- Ti2VSSe5 [P3m1], +3% shear strain between [11-20] and [1-100]: rev-vdW-DF2 mean nearest-neighbor separation 2.491 Å, minimum first-shell distance around S 2.362 Å, longest S bond length in the first coordination shell 2.387 Å
- Co<sub>5</sub>Si [Cmmm], constrained to the Co<sub>5</sub>Ge lattice: GGA-PBEsol mean nearest-neighbor separation 2.440 Å, mean distance between the silicon site and the 12 closest atoms 2.488 Å
- ordered Hf<sub>0.5</sub>Zr<sub>0.5</sub>SeTe [P-3m1], ε<sub>biax</sub> = +1% in the (0001) plane, all other strains zero: r2SCAN+D3(BJ) mean nearest-neighbor separation 2.755 Å, minimum first-shell distance around Te 2.890 Å, longest Te bond length in the first coordination shell 2.916 Å
- YSb [P4/mmm]: GGA-PBEsol (remark: doubtful) mean nearest-neighbor separation 3.244 Å
- TiVRh [P2/c], ε<sub>biax</sub> = +3% in the (001) plane, all other strains zero: r²SCAN mean nearest-neighbor separation 2.570 Å, minimum first-shell distance around V 2.529 Å, longest V bond length in the first coordination shell 3.413 Å
- Ta11NbCr4 [Pm-3m], +2% uniaxial strain along [111], other dimensions held: r²SCAN mean nearest-neighbor separation 2.773 Å, minimum first-shell distance around Nb 2.771 Å, longest Nb bond length in the first coordination shell 2.813 Å
- wurtzite CdS [P63mc], +4.5% shear strain between [0001] and [11-20]: HSE mean nearest-neighbor separation 2.547 Å, minimum first-shell distance around Cd 2.547 Å, longest Cd bond length in the first coordination shell 2.557 Å
- ordered Ni<sub>5</sub>Sn<sub>0.5</sub>Si<sub>0.5</sub>Se<sub>2</sub> [Cmmm], -2.4% [001] uniaxial strain, lateral dimensions fixed: r2SCAN+rVV10 mean nearest-neighbor separation 2.358 Å, minimum first-shell distance around Ni 2.312 Å, longest Ni bond length in the first coordination shell 2.651 Å
- TiNbSnS<sub>6</sub> [P-31c], constrained to the HfNbSnS<sub>6</sub> lattice: r2SCAN+D3(BJ) mean nearest-neighbor separation 2.482 Å, mean distance between the titanium site and the 6 closest atoms 2.465 Å
- SnS2, sheet, +1% biaxial strain in its plane: r²SCAN mean nearest-neighbor separation 2.585 Å, thickness between the outermost atoms 2.900 Å, minimum first-shell distance around S 2.585 Å, longest S bond length in the first coordination shell 2.585 Å
- Hf<sub>2</sub>OCl<sub>5</sub> [I4/mmm], ε<sub>biax</sub> = +2% in the (001) plane, all other strains zero: r²SCAN mean nearest-neighbor separation 2.312 Å, minimum first-shell distance around O 1.934 Å, longest O bond length in the first coordination shell 1.934 Å
- YBiO<sub>4</sub> [I4<sub>1</sub>/amd], constrained to the YVO<sub>4</sub> lattice: r²SCAN mean nearest-neighbor separation 1.960 Å, mean distance between the bismuth site and the 4 closest atoms 1.918 Å
- SrMg<sub>2</sub>NiF<sub>8</sub> [P2/m], moments aligned ↑↑↓: GGA-PBEsol mean nearest-neighbor separation 2.033 Å
- TaW2S4Se2 [P3m1], +2.25% biaxial strain in the (0001) plane, other dimensions held: r2SCAN+D3(BJ) mean nearest-neighbor separation 2.486 Å, minimum first-shell distance around S 2.445 Å, longest S bond length in the first coordination shell 2.446 Å
- Hf<sub>10</sub>Ga<sub>6</sub>N [P-31m], +0.75% [11-20]/[1-100] shear strain: r²SCAN mean nearest-neighbor separation 2.572 Å, minimum first-shell distance around Ga 2.734 Å, longest Ga bond length in the first coordination shell 3.470 Å
- Mo<sub>4</sub>VCo<sub>5</sub> [P4/mmm], constrained to the Nb<sub>4</sub>VCo<sub>5</sub> lattice: GGA-PBEsol mean nearest-neighbor separation 2.563 Å, mean distance between the molybdenum site and the 12 closest atoms 2.686 Å
- ZnTlN<sub>3</sub>O<sub>6</sub> [R3], constrained to the CdTlN<sub>3</sub>O<sub>6</sub> lattice: HSE mean nearest-neighbor separation 1.485 Å, mean distance between the zinc site and the 9 closest atoms 2.553 Å
- Hf2CrRh [P4/mmm], on the lattice of Ti2CrRh: GGA-PBEsol mean nearest-neighbor separation 2.599 Å, mean distance between the hafnium site and the 14 closest atoms 2.790 Å
- NbGe<sub>2</sub> [I4/mmm], ε<sub>biax</sub> = +1.5% in the (001) plane, all other strains zero: r²SCAN mean nearest-neighbor separation 2.779 Å, minimum first-shell distance around Ge 2.769 Å, longest Ge bond length in the first coordination shell 2.868 Å
- Ti<sub>2</sub>CoPtSi<sub>2</sub> [R3m], constrained to the Ti<sub>2</sub>CoNiSi<sub>2</sub> lattice: r²SCAN mean nearest-neighbor separation 2.335 Å, mean distance between the platinum site and the 7 closest atoms 2.444 Å
- PbMg4SSe4 [R3m], on the lattice of PbCd4SSe4: r²SCAN mean nearest-neighbor separation 2.837 Å, mean distance between the magnesium site and the 6 closest atoms 2.815 Å
- MgTi<sub>2</sub>O<sub>4</sub> [Cmcm], ε<sub>biax</sub> = +3% in the (001) plane, all other strains zero: r²SCAN mean nearest-neighbor separation 2.054 Å, minimum first-shell distance around Mg 2.100 Å, longest Mg bond length in the first coordination shell 2.269 Å
- GaN [R3m], constrained to the AlN lattice: r²SCAN mean nearest-neighbor separation 1.890 Å, mean distance between the gallium site and the 4 closest atoms 1.891 Å
- rhombohedral Al4C3 [R-3m], +1.12% shear strain between [0001] and [11-20]: HSE mean nearest-neighbor separation 1.959 Å, minimum first-shell distance around C 1.913 Å, longest C bond length in the first coordination shell 2.172 Å